## amorphous SiO$_2$ film surface with an areal OH density of 4.1/nm², reaction [C2H3O2]* + AlMe2(OiPr) → Me* + [C2H3O2]AlMe(OiPr) (AlMe2(OiPr) = isopropoxodimethylaluminium) at a full inhibitor layer of acetic acid (bound by AcOH + OH* → C2H3O2* + H2O; 3.4 per nm²), less one molecule per cell,, 1.45 nm² supercell
r²SCAN+rVV10 results
remark: an unconfirmed saddle; one patch of a glass that a learned potential made; the slab has a lower form
Bader charge of the reacting Si atom at the transition state: 3.28 e
Bader charge of the reacting O atom at the transition state: -1.42 e
Bader charge of the reacting Al atom at the transition state: 2.48 e
Bader charge of the reacting C atom at the transition state: -0.71 e

## amorphous Si$_3$N$_4$ with surface densities of 4.3 NH$_2$ and 4.3 NH per nm², reaction [C5H7O2]* + MoCp2H2 → H* + [C5H7O2]MoH(C5H5)2 (MoCp2H2 = bis(cyclopentadienyl)dihydridomolybdenum) at a full inhibitor layer of acetylacetone (enol) (bound by Hacac + NH2* → C5H7O2* + NH3; 3.4 per nm²), less one molecule per cell,, 1.16 nm² supercell
r²SCAN+rVV10 results
remark: a spectator ligand has slipped on or left its metal; an unconfirmed saddle; one patch of a glass that a learned potential made; the slab has a lower form
Bader charge of the reacting Si atom at the transition state: 3.12 e
Bader charge of the reacting O atom at the transition state: -1.37 e
Bader charge of the reacting Mo atom at the transition state: 1.39 e
Bader charge of the reacting H atom at the transition state: -0.37 e

## amorphous Ta2O5 with 4.7 OH per nm², reaction O-[C3H9Si]* + MoO2Cl2 → O-MoOCl2(O[C3H9Si])* at a full inhibitor layer of (dimethylamino)trimethylsilane (bound by SiMe3(NMe2) + H* → SiC3H9* + C2H7N; 3.9 per nm²), 1.27 nm² cell
r²SCAN+rVV10 results
remark: one patch of a glass that a learned potential made; the slab has a lower form
Bader charge of the reacting Si atom at the transition state: 2.98 e
Bader charge of the reacting Mo atom at the transition state: 2.56 e

## stepped 4H-SiC(000$\bar{1}$) surface with bilayer steps, H-terminated except at the reaction site, reaction PH2* → PH* + H* (decomposition of an adsorbed fragment; the group's H moves to a surface Si atom that is two bonds from its site) at two neighbouring atoms of a step's edge (Si-PH2 and bare Si), 2.62 nm² surface cell
r²SCAN+rVV10 results
Bader charge of the reacting Si atom at the transition state: 2.42 e
Bader charge of the reacting P atom at the transition state: -0.06 e
Bader charge of the reacting H atom at the transition state: -0.28 e